Computed values

Crystal & Space group & Case & Functional & Remark & Result \\
\hline
AlMe3 adsorbed on hydroxylated anatase TiO2(001), with 4.7 terminal OH per nm² & - & molecularly adsorbed at 0.78 per nm² & r2SCAN+rVV10 & the real surface's reconstruction is left out; at best metastable, as a reacted form is lower in r2SCAN+rVV10 & net Bader charge on the adsorbate 0.06 e; vacuum level shift on adsorption 0.29 eV \\
zinc-blende CdS & F-43m & interstitial Ta & r2SCAN meta-GGA & this charge state isn't settled & Bader charge of the Ta atom (defect charge +3) 1.70 e \\
bare (0001) surface of α-Al2O3 & - & surface Al atom (bonded to 6 O; 0.7 Å below the adsorbate-free surface's top heavy atom) beside reacted HCOOH (split into CHO2 (on Al) and H (on O)), adsorption density 0.73 nm⁻² & r2SCAN+rVV10 & other products may be lower & shortest bond length Al-O 1.72 Å; longest bond length Al-O 2.22 Å \\
MoSi2 & I4/mmm, tetragonal & vacancy-assisted Na migration, occupying the Si lattice site, associated with a missing Si atom & optB86b-vdW on r2SCAN geometries & not checked against measurements; may not be converged with the cell's size & solute-vacancy binding energy (positive if they attract) -0.05 eV \\
zinc blende Al0.67Sc0.33N with P on 8.33% of the anion sites & - & fully relaxed Al32Sc16P4N44 supercell, one special quasi-random structure & HSE06 on r2SCAN+rVV10 geometries & not checked against measurements & highest filled level relative to the wurtzite phase's (aligned at the anions) 0.18 eV; lowest empty level relative to the wurtzite phase's (aligned at the anions) -0.24 eV \\
fluorinated (110)-oriented rutile SnO2 with a surface fluorine concentration of 9.3 atoms nm⁻² & - & reaction Sn* + 4 F* + 4 CH4(g) → Sn vacancy + Sn(CH3)4(g) + 4 HF(g) at a top Sn atom (originally bonded to 5 O and 1 F), cell area 1.29 nm² & ωB97M-V//r2SCAN+rVV10 & r2SCAN+rVV10 missed its lab check on which materials etch; sensitive to the slab's thickness; the last uptake includes an O atom's return to its site & overall reaction energy per atom removed 8.91 eV \\
fcc Rh & - & (In_{Rh}–V_{Rh}) defect complex, in the lowest-energy configuration along its migration path & DFT (PBEsol) & this method missed its lab check & lowest principal value of the elastic dipole (positive if it expands the crystal) -1.2 eV; middle principal value of the elastic dipole (positive if it expands the crystal) 1.4 eV; highest principal value of the elastic dipole (positive if it expands the crystal) 2.8 eV \\
amorphous SiO2 with 4.1 OH per nm² & - & C atom (in a molecule with no bond to the surface; bonded to 2 H and 2 C; 0.9 Å below the adsorbate-free surface's top heavy atom) of intact adsorbed HexSH, coverage 0.69 per nm² & PBEsol ΔSCF on r2SCAN+rVV10 geometries & its lab check passed, but had no case like this; one small patch, and a learned potential made the glass; the surface is metastable, as it has a lower form & core-level C 1s binding energy (from the vacuum level of the adsorbate-free surface, calibrated to one measured line) 290.02 eV \\
Ru(0001), with a quarter layer of O in hcp hollows (2×2) & - & C atom (in C2H6N; bonded to 3 H and N; C-N 1.46 Å) of the adsorbed product of the step Hf(NMe2)4 → Hf(NMe2)3* + NMe2*, coverage 0.99 per nm² & PBEsol ΔSCF on r2SCAN+rVV10 geometries & not checked against measurements; the product may have lower forms & core-level C 1s binding-energy shift (relative to C bonded to 3 H and N in gaseous Hf(NMe2)4, after adding the adsorbate-free surface's work function) -0.39 eV \\
the reaction PH3* → PH2* + H* on Si-terminated PtSi(011) (axes b < a < c) & - & - & optB88-vdW//rev-vdW-DF2 & not checked against measurements & reaction energy (each species adsorbed separately) -0.92 eV \\
TiN & Fm-3m, cubic & cleavage along the (210) plane, both surfaces Ti–N terminated, initial interplanar distance 0.95 Å at the cleavage plane & r2SCAN+rVV10 on r2SCAN geometries & not checked against measurements; r2SCAN probably overstates the clean faces' magnetism & relaxed work of separation (both faces together, in the 1×1 cell) 5.18 J/m²; rigid work of separation (both faces together, unrelaxed) 6.25 J/m²; peak traction (in rigid separation, estimated at r2SCAN's peak opening) 42.8 GPa \\
tungsten at the Σ11 (332)[1-10] symmetric tilt boundary of body-centered cubic Mo & - & 0.93 nm² per solute atom & DFT (PBEsol) & only its sign in r2SCAN was checked against measurements & Rice-Wang change in the work of separation per solute atom (negative if embrittling) (solute at its most stable site on either fracture surface) 0.00 eV \\
hydroxylated m-ZrO2(-111) slab carrying 4.5 bridging OH per nm² & - & butanethiol adsorbed, supercell area of 1.33 nm² & HSE06-D3(BJ)//r2SCAN+rVV10 & not checked against measurements; includes a rearrangement of the surface & molecular adsorption energy (negative if bound) -1.36 eV \\
amorphous In-Ga-Zn oxide (In:Ga:Zn = 2:1:1) & - & Ga atom (neighbours O at 1.81, 1.84, 1.90 and 2.30 Å; H at 1.69 Å; nearest metal Zn at 2.93 Å; 1.69 Å from the defect) at interstitial H (charge -1; as H on metal; nearest metals Ga at 1.7 Å, Ga at 1.7 Å, Ga at 2.8 Å, Ga at 3.1 Å and Zn at 3.3 Å) & r2SCAN meta-GGA & not checked against measurements; a learned potential made the glass; usually not the lowest form at this charge; without the cell's charged background, about 0.2 eV higher per unit of positive charge; with the core hole its sign may differ & initial-state Ga 1s binding-energy shift (relative to its element's mean in the defect-free film) 0.20 eV; initial-state Ga 1s binding-energy shift (relative to the same atom without the defect) 0.18 eV \\
aqueous cleavage of the Si-O bond of SiH2(OSiH3)-OSiH3 (a cluster model of hydrogen silsesquioxane) by water (helped by H3PO4) & - & associative attack at 1 molar etchant, with 3 more water molecules included explicitly & LC-ωPBE-D3(BJ)/SMD//B3LYP-D4 & this method missed its lab check & Gibbs energy of the reactant complex relative to the separated reactants (25 °C) 34.2 kJ/mol; Gibbs energy of the first transition state relative to the separated reactants (Si-O forms and 3 H transfers, 25 °C) 71.9 kJ/mol; Gibbs energy of the intermediate relative to the separated reactants (adduct, 25 °C) 71.8 kJ/mol; Gibbs energy of the product complex relative to the separated reactants (25 °C) 35.4 kJ/mol \\
Ta at the Cu(111)/TiN(111) coincidence interface with N-terminated TiN & - & solute occupying an Cu site 0.4 Å from the interface plane, one per 0.66 nm², surface cells matched 4:3, rotated by 30°, TiN strained -2.4% and -2.4% & r2SCAN meta-GGA & not checked against measurements; an idealized interface, with no sites tried inside the TiN; the two sides sheared, so it depends on the coverage & segregation energy from a substitutional site in bulk Cu (negative if bound) -2.48 eV \\
gas-phase ScCl3⁺ production via e⁻ + ScCl3(CO) → ScCl3⁺ + CO + 2e⁻ & - & - & PBE0-D3(BJ)//ωB97X-D3(BJ) & not checked against measurements & thermochemical threshold energy at 0 K 11.42 eV \\
nitrogen vacancy near the SiO2/GaN(1-100) interface & - & 1.7 Å into the GaN from interface 1, total charge +2, reaction: H in the N vacancy → the vacancy + H on a nearby anion & r2SCAN + harmonic transition-state theory & one path at one site in one model; may include a change elsewhere in the stack; only H's modes are counted; no tunnelling; not checked against measurements & kinetic isotope effect on the forward rate, hydrogen over deuterium (at 125 °C) 1.7; kinetic isotope effect on the forward rate, hydrogen over deuterium (at 400 °C) 1.5; kinetic isotope effect on the reverse rate, hydrogen over deuterium (at 125 °C) 5.2; kinetic isotope effect on the reverse rate, hydrogen over deuterium (at 400 °C) 2.8 \\
pristine cobalt (0001) substrate & - & surface Co atom (bonded to 9 Co, and to S of the adsorbate; 0.1 Å above the adsorbate-free surface's top heavy atom; one of 3 alike) beside reacted EtSH (split into C2H5S (on Co) and H (on Co)), adsorption density 1.19 nm⁻² & r2SCAN on r2SCAN+rVV10 geometries & other products may be lower & Bader charge of Co (ground state) 0.07 e; Bader charge of Co (with the core hole, counting its charge) -0.04 e; local spin moment of Co (ground state) 1.70 μB; local spin moment of Co (with the core hole) 0.44 μB \\
nitrided SiO2 on the (11-20) face of 4H-SiC & - & Si atom (bonded to 4 C at 1.86 to 1.95 Å; 2.2 Å into the 4H-SiC from the interface) in a stack & HSE06 hybrid DFT & one small model of the interface & intrinsic-atomic-orbital (IAO) charge of Si (ground state) 1.05 e \\
low-density a-InGaZnO4 model with ρ = 5.53 g·cm⁻³ & - & H atom (neighbours Ga at 1.59 Å (which has 3 O), Zn at 1.93 Å (2 O); nearest O at 2.77 and 2.80 Å) at an O vacancy holding one H (charge -1; as H on metal; the missing O was bonded to 1 Ga and 2 Zn; nearest metals Ga at 1.8 Å, Zn at 2.1 Å, Zn at 2.6 Å, In at 2.9 Å and Ga at 3.1 Å) & HSE06 on r2SCAN geometries & such values missed their lab check, which had only other elements; a learned potential made the glass; the structure isn't a minimum in HSE06; it may ionize in a larger cell; metals trap two of the electrons, and in HSE06 such forms are almost never as stable as charge +1; includes a lasting rearrangement of the glass & quadrupole coupling C_Q of ²H 0.069 MHz; field-gradient asymmetry η 0.29 \\
diamond cubic Si & - & W_{Si}, total magnetic moment 2 μB for q = 0 and 1 μB for q = -1 & HSE06 hybrid DFT & such energies were too low in their lab check & vertical photoionization energy (electron release from charge -1) 0.09 eV; vertical emission energy if radiative (hole capture at charge -1) 1.05 eV \\
gas-phase reaction NbCl5(py) → NbCl5 + pyridine & - & py: pyridine & a collision-limit estimate on r2SCAN-D4//PBE0-D3(BJ) & not checked against measurements & log10 of an upper bound on the high-pressure rate constant in s⁻¹ (200 °C) 7.2; log10 of an upper bound on the high-pressure rate constant in s⁻¹ (300 °C) 9.2; log10 of an upper bound on the high-pressure rate constant in s⁻¹ (400 °C) 10.6 \\
gas-phase dissociation Zr(vinyl)4⁻ → Zr(vinyl)3⁻ (rearranged) + C2H3 & - & - & ωB97M-V//ωB97X-D3(BJ) & not checked against measurements; a ground state's spin is unsure & dissociation energy at 0 K 3.43 eV \\
the reaction Ir(CH2CHCH2)3* + O* → Ir(CH2CHCH2)2(CH2CCH2)* + OH* on Ir(211) & - & - & harmonic transition-state theory on rev-vdW-DF2 & this method missed its lab check on barriers; a much lower path may exist & log10 of the forward rate constant in s⁻¹ (200 °C, per site at unit coverages) -13.0; log10 of the forward rate constant in s⁻¹ (300 °C, per site at unit coverages) -8.5; log10 of the forward rate constant in s⁻¹ (400 °C, per site at unit coverages) -5.3; log10 of the backward rate constant in s⁻¹ (300 °C, per site at unit coverages) -14.2 \\
antipolar orthorhombic (Pbca) ZrO2 with Ce on 12.5% of the cation sites, with the dopants clustered on neighbouring sites & - & variable-cell relaxation to zero stress, Zr28Ce4O64 supercell & r2SCAN meta-GGA & not checked against measurements & energy relative to the polar Pca21 phase -4.5 meV per formula unit \\
reaction Al(Me-amd)(CH3)* → Al(CH3)* + Me-amd* on Al-terminated θ-CuAl2(001) & - & Me-amd: N,N'-dimethylacetamidinate & rev-vdW-DF2 & this method puts whole depositions too far uphill & reaction energy (each species adsorbed separately) 0.30 eV \\
CuAl & C2/m, monoclinic & Ti_{Al}, Al(2d) site, cell angle β = 125° & r2SCAN + defect scattering theory & not checked against measurements & residual resistivity in the dilute limit (averaged over directions) 25.8 μΩ cm per at.%; residual resistivity in the dilute limit (along a) 31.4 μΩ cm per at.%; residual resistivity in the dilute limit (along b) 20.1 μΩ cm per at.%; residual resistivity in the dilute limit (along c) 21.6 μΩ cm per at.% \\
Ge-substituted InP (F-43m, 3.12% Ge occupancy on the P site, 6.1×10²⁰ cm⁻³) & - & periodic doping, neutral charge state, lattice vectors held at pristine r2SCAN+rVV10 values, SOC off & TASK on r2SCAN geometries & not checked against measurements & Fermi level below the valence band edge 0.151 eV; Fermi level below the conduction band edge 1.857 eV \\
H2SO4-mediated Si–O bond hydrolysis in Si(OH)3–OSiH3 (SiO2 cluster model) in water & - & associative mechanism, 3 additional explicit waters, preformed etchant complex at 1 mol/L & PBE0-D3(BJ)/SMD//B3LYP-D4 & this method missed its lab check; in ωB97M-V/SMD it lies below a neighboring minimum, so is no barrier from that side & Gibbs energy of the second transition state relative to the separated reactants (H transfer, 25 °C) 70.8 kJ/mol; Gibbs energy of the third transition state relative to the separated reactants (Si-O breaks, 25 °C) 75.0 kJ/mol \\
the aqueous cleavage of the Si-N bond of Si(NH2)3-NHSi(CH3)3 (a cluster model of SiCN) by acid hydrolysis with H3O⁺ & - & 3 further explicit waters, etchant at 1 mol/L, associative path & PBE0-D3(BJ)/SMD//B3LYP-D4 & this method missed its lab check; the vibrations don't confirm a saddle & Gibbs energy of the sixth transition state relative to the separated reactants (Si-N breaks, 25 °C) -41.2 kJ/mol \\
entrance-channel complex of the gas-phase PtCl2(CO)2 + SiCl3 → PtCl(CO)2 + SiCl4 abstraction & - & doublet state & ωB97X-D3(BJ) & - & Pt-Cl distance (bond that the reaction breaks) 2.45 Å; Pt-Cl Mayer bond order (bond that the reaction breaks) 0.67; Si-Cl distance (bond that the reaction forms) 3.06 Å; Si-Cl Mayer bond order (bond that the reaction forms) 0.13 \\